DFT results

DD-PBE0 on HSE06 geometries gives a missing arsenic atom neighboring a missing gallium atom in zinc-blende GaAs (charge +1, spin 1/2, about Cs symmetry, nucleus: Ga with 4 As at 2.45 to 2.47 Å, 2.45 Å from the atom with the most spin) (remark: sensitive to the k-mesh) a spin-up minus spin-down electron count in the atom's Voronoi cell of 0.010 electrons. B2GP-PLYP-D3(BJ)//ωB97X-D3(BJ) gives gas-phase Fe(CO)(NO) fragmentation yielding Fe(NO) and CO (remark: not checked against measurements; a ground state's spin is unsure) a bond dissociation energy at 0 K of 1.20 eV. LAK on r2SCAN geometries gives an O atom (bonded to 3 In and 1 Ga at 1.91 to 2.33 Å) in amorphous form of InGaZnO4 (quenched structure 6, no defects) (remark: such values missed their lab check; a learned potential made the glass) a ¹⁷O quadrupolar coupling constant C_Q of 2.41 MHz. HSE06 hybrid DFT predicts that cubic CaCu4In (space group F-43m, no. 216) (remark: not checked against measurements) has a product of bulk resistivity and electron mean free path, ρ₀λ, for constant mean free path of 11.4 ×10⁻¹⁶ Ω m². LDA on r2SCAN+rVV10 geometries gives a freestanding (110)-oriented tetragonal Hf0.5Zr0.5O2 (P42/nmc) thin film with a thickness of 6 cation layers (hkl relative to a 3.6 Å × 3.6 Å × 5.2 Å cell, alternating Hf and Zr cation planes, each surface covered with 1 HCl per 26 Å² cell) (remark: not checked against measurements) a parent bulk phase energy with the monoclinic (P21/c) bulk set to zero of 84.7 meV per cation. ωB97M-V//ωB97X-D3(BJ) predicts that gaseous Mo(cod)(CO)3 (name: tricarbonyl(1,5-cyclooctadiene)molybdenum) has a Mo 4d character of the orbital vacated on vertical ionization of 67 %, an O 2p character of the orbital vacated on vertical ionization of 16 %, a C 2p character of the orbital vacated on vertical ionization of 14 % and an RMS radius of the vertically ionized orbital of 1.8 Å. transition-state theory on HSE06//r2SCAN+rVV10 with r2SCAN+rVV10's prefactor gives a single germanium adatom on the clean (100) surface of silicon with a p(2×2) buckled-dimer reconstruction (remark: the same calculation in r2SCAN+rVV10 missed its lab check on barriers; probably depends on the cell's size; assumes that the spin changes freely along the path) a single-path hopping rate in the second most favorable direction at 25 °C of 0.00048 s⁻¹, a single-path hopping rate in the second most favorable direction at 100 °C of 0.90 s⁻¹, a single-path hopping rate in the second most favorable direction at 250 °C of 4900 s⁻¹ and a single-path hopping rate in the second most favorable direction at 400 °C of 570000 s⁻¹. PBE0-D3(BJ)/SMD//B3LYP-D4 gives Ge-H bond oxidation by aqueous HO2⁻ (SiGe cluster model GeH(SiH3)(OH)-H) (extra explicit H2O: 3, etchant: 1 mol/L, reaction type: multistep oxidation) (remark: this method missed its lab check; ωB97M-V's barriers for Ge and SiGe are far above those from measured etch rates) an activation free energy at 25 °C (largest rise from the reactants or any earlier minimum) of 100.1 kJ/mol and a log10 of the Eyring rate constant per bond (s⁻¹) at 25 °C and 1 M etchant of -4.7. r2SCAN meta-GGA predicts that an In atom (with a share of the trapped electrons; neighbours O at 2.15, 2.15, 2.20 and 2.54 Å; nearest metal Ga at 2.84 Å; 1.81 Å from the defect) at an O vacancy (charge 0; the missing O was bonded to 2 In and 1 Ga; nearest metals Ga at 1.5 Å, In at 1.8 Å, In at 2.5 Å, Ga at 3.4 Å and Zn at 3.5 Å) in a-InGaZnO (In:Ga:Zn = 3:1:2) (remark: a learned potential made the glass) has a s-electron gain inside the atomic sphere vs. the same atom with no defect of 0.10. HSE06 hybrid DFT gives a Si dangling-bond site (backing atoms Si, Si, O) with incorporated fluorine in the vicinity of the interface of SiO2 with (001)-oriented Si (1.3 Å deep in Si, measured from interface 1) (remark: one site in one model; the site was built around H, so may be tight; a lower structure may be missing; not checked against measurements) a detachment energy of fluorine as a free atom, with the charge state staying at 0 of 6.19 eV, a F binding energy with respect to the isolated atom, Fermi energy at the valence-band edge of Si (positive if binding is favourable) of 5.91 eV, a fluorine binding energy referenced to the free atom for a Fermi level in the middle of the silicon band gap (positive when bound) of 6.19 eV and a binding energy referenced to a single F atom in vacuum (n-type limit with EF at the Si CBM, positive for exothermic binding) of 6.19 eV. LDA on r2SCAN+rVV10 geometries gives an MFM capacitor at 0 V (ferroelectric: tetragonal P4mm PbTiO3 (001), both electrodes: Pt (001)) (17 cation planes thick, ending in PbO, fcc Pt strained to fit the film, abrupt single-domain model, with Sr in place of all the outermost cations at its top interface, at the bottom electrode) (remark: the same calculation in r2SCAN+rVV10 missed its lab check; carriers spilled into the film in r2SCAN+rVV10, so barriers and fields reflect a pinned band edge, not the interface; includes any change in the interface's bonding) an electron barrier change ΔΦn upon polarization switching (away from the electrode minus toward it) of 0.26 eV. PBE0-D3(BJ) gives the gas-phase reaction Hf(iBu)4 → HfH(iBu)3 + Me2C=CH2 (remark: not checked against measurements; the saddle lies below the separated products) a one-step activation enthalpy at 298 K of 100.8 kJ/mol and a molar entropy of activation for one step at 298 K and 1 bar of -16 J/(mol K). GGA-PBEsol predicts that sphalerite-type GaN with Sb occupying 4.17% of the cation sublattice (zero stress, one Ga46Sb2N48 special quasirandom structure (SQS)) (remark: not checked against measurements) has an energy relative to the wurtzite phase of 15.2 meV per formula unit. PBEsol on r2SCAN geometries gives Au-for-Ta substitution in amorphous Ta75Si25 (site average) (remark: not checked against measurements; a learned potential made the glass; sites were chosen for an easy hop of the host's atom) an E_bind to an adjacent Ta vacancy (> 0 for attraction) of 0.32 eV, a barrier to jump into a neighbouring Ta vacancy of 0.51 eV and an Ea(vacancy hop) − Ea(Ta self-hop), from barrier difference minus vacancy binding of -0.21 eV. PBEsol (partly with r2SCAN force constants) + T-matrix and Boltzmann transport gives substitutional carbon on the hafnium site in monoclinic HfO2 (space group P2_1/c, no. 14) (defect charge -4, off-center C resembling an interstitial next to a vacancy, scattering by free carriers excluded, mean over crystal directions) (remark: the same calculation in r2SCAN missed its lab check on dopants that give free carriers; the defect's scattering is probably a little low; the host's anharmonic force constants fit less well than usual) a lattice thermal conductivity κL (300 K, 1e17 defects/cm³) of 13.1 W/m-K, a 300 K lattice thermal conductivity at a defect density of 1E18 cm-3 of 13.0 W/m-K, a lattice heat conductivity for 1 × 10¹⁹ defects per cubic centimeter at room temperature of 12.2 W/m-K, a κph (T = 300 K, N_def = 1 × 10²⁰ cm⁻³) of 8.34 W/m-K and a κL at room temperature with 1 × 10²¹ defects/cm³ of 3.56 W/m-K. scalar-relativistic r2SCAN gives an isolated system of one neutral silicon atom and one neutral selenium atom (lowest state identified, spin-unrestricted SCF) a spin-squared expectation value ⟨S²⟩ at 1.1 Å of 0.00, a spin-squared expectation value ⟨S²⟩ at 1.2 Å of 0.00, a spin-squared expectation value ⟨S²⟩ at 1.3 Å of 0.00, a spin-squared expectation value ⟨S²⟩ at 1.4 Å of 0.00, a spin-squared expectation value ⟨S²⟩ at 1.5 Å of 0.00 and a spin-squared expectation value ⟨S²⟩ at 1.6 Å of 0.00. rev-vdW-DF2 predicts that CH2CHCCH adsorbed on Ru(10-11) (remark: this method missed its lab check) has a chemisorption or physisorption energy (negative if bound) of -4.24 eV and a formation energy relative to CH4(g) and H2(g) of 2.66 eV. r2SCAN meta-GGA gives an H atom (neighbours Zn at 1.67 Å (which has 4 O), In at 1.94 Å (4 O); nearest O at 2.53 and 2.73 Å; H at 2.11 Å) at an O vacancy holding two H (charge +1; as two H on metals; the missing O was bonded to 1 In, 1 Ga and 2 Zn; nearest metals In at 1.8 Å, Zn at 2.2 Å, Zn at 2.2 Å, Ga at 2.3 Å and Zn at 3.5 Å) in a-InGaZnO (In:Ga:Zn = 2:1:1) (remark: a learned potential made the glass; the structure isn't a minimum in HSE06; this form is never the stable one in HSE06) a ¹H Fermi contact hyperfine coupling of 461 MHz, a weakest principal hyperfine coupling to the hydrogen-1 nucleus of 460 MHz, a principal ¹H hyperfine coupling constant of intermediate magnitude of 461 MHz and a largest-magnitude principal value of the ¹H hyperfine tensor of 463 MHz. PBEsol on HSE06 geometries predicts that substitutional magnesium on the aluminum site in wurtzite AlN (space group P6_3mc, no. 186) (charge 0, spin 1/2, about C3v symmetry, nucleus: Al with 4 N at 1.84 to 1.91 Å, 3.78 Å from the atom with the most spin, mean of 6 alike) (remark: the isotropic part lacks core polarization) has an isotropic ²⁷Al HFCC of -2.36 MHz and a ²⁷Al anisotropic hyperfine constant b (A∥ = a + 2b) of 0.17 MHz. detailed balance with unit sticking on r2SCAN+rVV10//rev-vdW-DF2 gives HN(CH3)2 adsorbed on Si-terminated C54-TiSi2(111) (remark: the same calculation in rev-vdW-DF2 missed its lab check on binding energies) a log10(k_des/s⁻¹) at 200 °C of 6.7, a log10(k_des/s⁻¹) at 300 °C of 8.4 and a log10(k_des/s⁻¹) at 400 °C of 9.5. HSE06 hybrid DFT predicts that a Si dangling bond (backed by three N) with added H near the interface of SiO2 on Si3N4 (model 2) (depth in a-Si3N4 = 2.4 Å, relative to interface 2) (remark: one site in one model) has a net spin magnetic moment in charge state 0 of 0.00 μB. r2SCAN-D4//ωB97X-D3(BJ) predicts that the gas-phase reaction of Ru(CO)3 with SiH4 giving the oxidative-addition product RuH(SiH3)(CO)3 (remark: the same calculation in ωB97M-V missed its lab check on transition metals' reaction enthalpies) has an enthalpy of reaction at 298 K of -161.0 kJ/mol. DFT-LDA gives cation-codoped polar orthorhombic ZrO2 containing La (6.25% of cation sites) and Nb (6.25% of cation sites) (single-domain (001) epitaxial film at -2% in-plane biaxial strain, single Zr28La2Nb2O64 SQS, 1 ∥ long axis, 3 ∥ polarization defined relative to the fluorite phase) (remark: not checked against measurements) an elastic modulus C44 of 79 GPa, an elastic modulus C55 of 90 GPa and an elastic modulus C66 of 135 GPa. r2SCAN+rVV10 on r2SCAN geometries predicts that an extra Ga atom in organosilicate glass (SiCOH) with one methyl group to three Si (charge +1, Fermi level at mid-gap, mean over cells' lowest sites) (remark: not checked against measurements; the glass is a bond-switching model) has a solution energy referenced to bulk Ga of 1.23 eV and an E_sol vs. isolated Ga atom of -1.80 eV. ωB97M-V//ωB97X-D3(BJ) gives gas-phase ScCl2(NCO) fragmentation yielding ScCl2 and NCO (remark: not checked against measurements; unsure, as CCSD(T) disagrees) a bond dissociation energy at 0 K of 5.13 eV. r2SCAN-D4/SMD//B3LYP-D4 gives Si-Si bond cleavage in SiH2(OH)-SiH2SiH3 (a cluster model of silicon) by F⁻ in aqueous solution (with 3 extra explicit water molecules and 1 M etchant, via an associative route) (remark: this method missed its lab check) a Gibbs free energy change from the separated reactants to the product complex at 25 °C of -60.0 kJ/mol. rev-vdW-DF2 with spin-orbit coupling gives a 4-monolayer-thick MoS2 film stacked AbA/BcB/AbA/BcB from bottom to top (anion positions in capital letters, lowest atomic plane first) (remark: not checked against measurements) a valence-band maximum (VBM) at Γ vs. vacuum above the slab of -5.572 eV, a layer 1 character of the valence-band maximum (bottom layer = 1) of 11 %, a layer 2 character of the valence-band maximum (bottom layer = 1) of 44 %, a layer 3 character of the valence-band maximum (bottom layer = 1) of 36 %, a layer 4 character of the valence-band maximum (bottom layer = 1) of 9 % and a CBM energy at 0.56 of the distance from Γ to K, referenced to the top-surface vacuum level of -4.609 eV. r2SCAN meta-GGA gives an O atom (bonded to 1 In and 2 Ga; 2.27 Å from the defect) at an O vacancy holding one H (charge +1; as H on metal; the missing O was bonded to 3 Ga; nearest metals Ga at 2.0 Å, Ga at 2.2 Å, Ga at 2.7 Å, Ga at 3.0 Å and Ga at 3.3 Å) in amorphous In-Ga oxide (In:Ga = 1:5) (remark: not checked against measurements; a learned potential made the glass; includes a lasting rearrangement of the glass; without the cell's charged background, about 0.2 eV higher per unit of positive charge; with the core hole its sign may differ) an initial-state O 1s core-level shift (CLS) from the mean O binding energy in the defect-free film of 0.33 eV and an O 1s BE shift (initial state only, same atom, defective minus pristine) of 0.65 eV. r2SCAN on HSE06 geometries predicts that a missing carbon atom in 4H-SiC (4H polytype, charge -1, spin 1/2, on the quasi-cubic site of C, about Cs symmetry, nucleus: C with 4 Si at 1.86 to 1.89 Å, 1.88 Å from the atom with the most spin, mean of 2 alike) has a spin-up minus spin-down electron count in the atom's Voronoi cell of 0.014 electrons. r2SCAN+rVV10 predicts that a hexagonal wurtzite Al0.67Sc0.33N(0001) slab between the Si-terminated (111) surfaces of two CoSi2 electrodes shorted together (8 cation planes thick, ordered alloy with zigzag chains of the rarer cation, fluorite-type CoSi2 strained to fit the film, abrupt single-domain model, polarized from bottom to top, with one N moved from the film's outermost layer into the electrode at the bottom interface, one per 83 Å², neutral cell) (remark: not checked against measurements; an electrode reconstructed) has a distance from the vacancy to the nearest Si atom after relaxation of 2.74 Å, a distance from the vacancy to the nearest Sc atom after relaxation of 2.09 Å, a distance from the vacancy to the nearest N atom after relaxation of 2.95 Å, a distance from the vacancy to the nearest Co atom after relaxation of 1.31 Å, a distance from the vacancy to the nearest Al atom after relaxation of 1.67 Å and a distance from the moved N to the nearest Si (after relaxation) of 1.78 Å. r2SCAN on HSE06 geometries gives a fluorine interstitial defect neighboring a fluorine interstitial defect in wurtzite GaN (charge -1, spin 1/2, about Cs symmetry, nucleus: Ga with 4 N at 1.96 to 1.97 Å, 2.46 Å from the atom with the most spin) (remark: the isotropic part lacks core polarization; in a test radical the isotropic part was over 25% off the all-electron value) a gallium-69 contact hyperfine constant of -88.7 MHz and an anisotropic part (A∥ − a_iso)/2 of the ⁶⁹Ga hyperfine interaction of 2.25 MHz. RPBE predicts that tantalum atom in place of scandium at the Σ5 [001](210) symmetric tilt grain boundary in L12 Al3Sc (one segregated atom for every 1.12 nm² of boundary) (remark: not checked against measurements) has a change in ideal work of separation per segregant atom, Rice-Wang thermodynamic model, segregant at its most favourable site on either fracture surface (negative if embrittling) of -0.19 eV.